DFT (r2SCAN) run on Y4Rh2In5 (P2/m) finished: closest Y–Rh contact distance = 2.76 angstrom, closest Rh–In contact distance = 2.87 angstrom, In–In nearest-neighbor distance = 2.98 angstrom